First-principles data

According to r2SCAN+U, Mg3Mo2O6 [C2/c] has a bulk elastic modulus of 146 GPa.

According to DFT-r2SCAN, CaFe2(CO3)4 [No. 2] has a bulk elastic modulus of 66 GPa.